{"compound": "3C-SiC", "space_group": "F-43m", "system": "Ca on Si's site, charge +1, 3 unpaired electrons", "method": "PBEsol", "remark": "from a small supercell, whose images affect the defect strongly", "distance from Ca to C (the 4 nearest C) [Å]": 2.25, "stretching force constant between Ca and C (the 4 nearest C) [eV/Å²]": 7.1}